Computed values

According to GGA-PBEsol, Mo2IrRh [Cmmm] has a DOS within ~0.2 eV of E_F of 0.547 states/eV per atom, a mean carrier speed at the Fermi energy of 6.325 10⁵ m/s, a G_H of 180.6 GPa, a VRH Young's modulus of 455.8 GPa, an orientationally averaged unscreened plasma frequency of 7.419 eV and a product of resistivity and electron mean free path, averaged over directions of 7.367 10⁻¹⁶ Ω m².

At the WC level, Mo2N [R-3m] shows a DOS within ~0.2 eV of E_F of 0.573 states/eV per atom and a mean carrier speed at the Fermi energy of 4.023 10⁵ m/s.